{"formula": "HfMnCoRh", "sg": "F-43m, No. 216", "xc": "PBEsol+SOC", "density of states within about 0.2 eV of the Fermi level [states/eV per atom]": 0.505, "largest spin moment on one atom [μB]": 3.587, "largest orbital moment on one atom, in size [μB]": 0.053}
{"formula": "Ti4SnC2Se", "sg": "P-6m2, No. 187", "case": "pressurized to 5 GPa", "xc": "TM", "density of states within about 0.2 eV of the Fermi level [states/eV per atom]": 0.413}
{"formula": "CaLaPd2As2", "sg": "P-3m1, No. 164", "case": "-2.25% equibiaxial strain in (0001), other strain components zero", "xc": "WC", "density of states within about 0.2 eV of the Fermi level [states/eV per atom]": 0.253}
{"formula": "Pd7Sn3", "sg": "C2/m, No. 12", "case": "under biaxial strain of +3% in the (001) plane", "xc": "HSE06", "density of states within about 0.2 eV of the Fermi level [states/eV per atom]": 0.311, "energy relative to the unstrained cell [meV/atom]": 15.57, "mean in-plane stress, positive in tension [GPa]": 4.697}
{"formula": "SrPtGe3", "sg": "I4mm", "case": "-4.5% biaxial strain in the (001) plane, other dimensions held", "xc": "r²SCAN", "density of states within about 0.2 eV of the Fermi level [states/eV per atom]": 0.268, "energy relative to the unstrained cell [meV/atom]": 57.35, "mean in-plane stress, positive in tension [GPa]": -10.98}
{"formula": "HfNi2Si2", "sg": "I4/mmm, No. 139", "case": "uniaxial [110] strain of +0.5%", "xc": "SG4", "density of states within about 0.2 eV of the Fermi level [states/eV per atom]": 0.519, "energy relative to the unstrained cell [meV/atom]": 0.179, "uniaxial stress, positive in tension [GPa]": 0.950}
{"formula": "PbLa2Se3", "sg": "P-3m1, No. 164", "xc": "LDA", "density of states within about 0.2 eV of the Fermi level [states/eV per atom]": 0.488}
{"formula": "NbCo3Ni2", "sg": "P4/mmm", "xc": "WC", "density of states within about 0.2 eV of the Fermi level [states/eV per atom]": 1.497, "spin polarisation near the Fermi level [%]": -63.15, "largest spin moment on one atom [μB]": 1.702, "magnetocrystalline anisotropy (positive for an easy axis) [meV/atom]": 0.023, "magnetocrystalline anisotropy per volume (positive for an easy axis) [MJ/m³]": 0.315, "orbital moment of the most magnetic element [μB]": 0.092}